DFT results

- Na6MnCl8 (Fm-3m): RPBE largest atomic spin magnetic moment 4.375 μB